First-principles data

ordered Ta₀.₅Nb₀.₅N (010) surface (Pmc2₁), slab thickness = 5.7 Å | DFT-PBE | mean nearest-neighbour (NN) spacing 2.005 Å | slab thickness between the outermost nuclei 4.261 Å | closest atom–atom distance 1.980 Å
PdNi3GeSi (P21/m) | DFT-PBE | near-Fermi-level density of states (DOS, window half-width ≈ 0.4 eV) 0.502 states/eV per atom
AlIn2Ga2Sb5 (P1) | SevenNet-l3i5 (machine-learned potential) | volume per atom 32 Å³ per atom
Ge2SeTe (Cm), (010) surface, 6.1 Å film | DFT-PBEsol | electron affinity (EA) 4.3 eV
S₈SnTiZr₂, two-dimensional (2D) nanosheet | DFT-PBEsol | ionization potential 6.3 eV
Ge₂N₄Si (010) surface (P2₁/m), slab thickness = 7.6 Å | DFT-PBEsol | ionization potential 5.9 eV
Nb₂SSe₂Te, two-dimensional (2D) nanosheet | DFT (r2SCAN) | near-Fermi-level density of states (DOS, window half-width ≈ 0.4 eV) 0.500 states/eV per atom
Mg3MnTe4 (P-4m2), neutral Mn vacancy, 32-atom cell, from the pure elements | PET-OMat-S (machine-learned potential) | formation enthalpy 1.4 eV